rVV10 run on Al2B2P3N (P-6m2) finished: E_f = 0.1 eV atom⁻¹